{"formula": "HZO (HfZrO4)", "sg": "I4_1/a", "case": "(001) biaxial strain, ε = +1%", "xc": "DFT-PBE", "CBM effective mass [mₑ]": 0.82}
{"formula": "Ca2SrP2O8", "sg": "R-3m", "case": "uniaxial [0001] strain of +2.4%", "xc": "DFT-PBEsol", "CBM effective mass [mₑ]": 1.40}
{"formula": "WMo3S8", "sg": "P-6m2", "case": "(0001) biaxial strain, ε = -1%", "xc": "GFN1-xTB (tight binding)", "remark": "doubtful: it relaxed to a cell whose proportions differ from the given one's by over 8%", "CBM effective mass [mₑ]": 1.00}
{"formula": "TiMn3O6", "sg": "R3", "xc": "DFT-PBEsol", "remark": "doubtful", "CBM effective mass [mₑ]": 2.05}